r2SCAN predicts that the noncentrosymmetric orthorhombic Pca2₁ polymorph of Hf0.5Zr0.5O2 (single-domain (101) epitaxial film at +2% in-plane biaxial strain, single Hf16Zr16O64 SQS, 1 ∥ long axis, 3 ∥ polarization defined relative to the fluorite phase) (remark: not checked against measurements) has a piezoelectric constant e33 of -1.59 C/m², a piezoelectric constant e31 of -2.89 C/m², a piezoelectric constant e32 of -1.86 C/m², a piezoelectric constant e15 of -0.41 C/m² and a piezoelectric constant e24 of 0.71 C/m².